DFT results

Task: estimate the r2SCAN result for BaHfGeO5 (C2/c).
Answer: low-frequency dielectric constant 16.7

Q: What does r2SCAN give for K<sub>2</sub>Ga<sub>2</sub>O(BO<sub>3</sub>)<sub>2</sub> (P321, trigonal)?
A: The low-frequency dielectric constant is 7.1.

Q: What does r2SCAN give for Ca<sub>2</sub>Sn<sub>3</sub>O<sub>8</sub> (P6<sub>3</sub>mc, hexagonal)?
A: The low-frequency dielectric constant is 8.9.

Task: estimate the r2SCAN result for CdGaPS (R3m, rhombohedral).
Answer: low-frequency dielectric constant 10.5

Q: What does r²SCAN and r²SCAN+rVV10 give for Ba(PF<sub>6</sub>)<sub>2</sub> (P-4m2, tetragonal)?
A: The low-frequency dielectric constant is 3.9.

Task: estimate the r²SCAN and HSE06 result for AgCuF<sub>3</sub> (C2/c, monoclinic).
Answer: low-frequency dielectric constant 7.8

Q: What does r²SCAN+U+rVV10 and HSE06 give for Cs<sub>3</sub>Ti<sub>2</sub>Br<sub>9</sub> (Cmc2<sub>1</sub>, orthorhombic)?
A: The low-frequency dielectric constant is 7.0.

Task: estimate the r²SCAN and r²SCAN+rVV10 result for Nb<sub>2</sub>S<sub>9</sub> (P-1, triclinic).
Answer: low-frequency dielectric constant 7.2

Task: estimate the r²SCAN and r²SCAN+rVV10 result for YPSe<sub>4</sub> (P-1, triclinic).
Answer: low-frequency dielectric constant 8.9

Q: What does r2SCAN give for CsCdPO<sub>4</sub> (P2<sub>1</sub>, monoclinic)?
A: The low-frequency dielectric constant is 7.3.

Q: What does r²SCAN and r²SCAN+rVV10 give for Ba<sub>5</sub>SeS<sub>4</sub> (Immm, orthorhombic)?
A: The low-frequency dielectric constant is 12.6.

Q: What does r²SCAN+U+rVV10 and HSE06 give for TlFeBr<sub>4</sub> (Pnna, orthorhombic)?
A: The low-frequency dielectric constant is 8.5.